{"compound": "film of Tl (0001) on Mo2C (111)", "method": "r2SCAN+rVV10", "interface separation energy [J/m²]": 1.96, "adhesion energy W_ad (capped at twice the metal's surface energy) [J/m²]": 0.938, "contact angle [deg]": 0, "film–substrate separation [Å]": 1.66}
{"compound": "Nb3Si (100) (P42/n)/Cu (100) (Fm-3m)", "method": "r2SCAN+rVV10", "work of separation per unit area [J/m²]": 3.54, "d_min (film–substrate) [Å]": 2.35, "contact potential V_c [eV]": -0.964}
{"compound": "film of Li (110) on Hf-ended SrHfO3 (101)", "method": "r2SCAN+rVV10", "remark": "this method failed a lab check: a work of adhesion's change between two substrates", "interface separation energy [J/m²]": 1.19, "adhesion energy W_ad (capped at twice the metal's surface energy) [J/m²]": 1.10, "contact angle [deg]": 0}
{"compound": "K3OI (110) (Pm-3m)/Ca3AsN (100) (Pnma)", "method": "r2SCAN+rVV10", "work of separation per unit area [J/m²]": 0.819, "d_min (film–substrate) [Å]": 2.12, "interface dipole barrier [eV]": -1.55}
{"compound": "ZrGe (110) (Pnma)/MgSe (100) (Fm-3m)", "method": "r2SCAN+rVV10", "remark": "this method failed a lab check: work of separation", "work of separation per unit area [J/m²]": 0.743}
{"compound": "C (0001) (P63/mmc)/Au (111) (Fm-3m)", "method": "r2SCAN+rVV10", "work of separation per unit area [J/m²]": 0.506, "d_min (film–substrate) [Å]": 3.43, "contact potential V_c [eV]": -0.752}
{"compound": "Ni3Sn4 (100) (C2/m)/Sc2Se3 (001) (Fddd)", "method": "r2SCAN+rVV10", "remark": "this method failed a lab check: work of separation", "work of separation per unit area [J/m²]": 1.47}
{"compound": "R-3m KLuS2(10-14) on Pm-3m KZnF3(110)", "method": "r2SCAN+rVV10", "work of separation per unit area [J/m²]": 0.704, "d_min (film–substrate) [Å]": 2.15, "interface dipole barrier [eV]": 0.311}
{"compound": "Na2PtO2 (011) (Immm)/InP (110) (F-43m)", "method": "r2SCAN+rVV10", "work of separation per unit area [J/m²]": 0.430, "d_min (film–substrate) [Å]": 2.77, "interface dipole barrier [eV]": -1.98}
{"compound": "ScPtSb (110) (F-43m)/CdTe (110) (F-43m)", "method": "r2SCAN+rVV10", "work of separation per unit area [J/m²]": 1.37, "d_min (film–substrate) [Å]": 2.77, "interface dipole barrier [eV]": 0.0904}
{"compound": "film of CuAu (101) on MoC (10−11)", "method": "r2SCAN+rVV10", "interface separation energy [J/m²]": 2.95, "adhesion energy W_ad (capped at twice the metal's surface energy) [J/m²]": 2.81, "contact angle [deg]": 0, "film–substrate separation [Å]": 2.20}
{"compound": "Rb2HgO2 (001) (I4/mmm)/WSe2 (0001) (P63/mmc)", "method": "r2SCAN+rVV10", "work of separation per unit area [J/m²]": 0.264, "d_min (film–substrate) [Å]": 3.59, "interface dipole barrier [eV]": -1.36}